Simulation summary

Compound; Space group; Functional; Elastic tensor component C44 [GPa]; ν (Hill average); Longitudinal wave speed cL in a polycrystal [km/s]; vt (polycrystal) [km/s]; Debye temperature (elastic) [K]
LiCaLuF6; P3; PET-MAD-S 1.6 (machine-learned potential); 62.67; 0.274; 5.158; 2.880; 428.1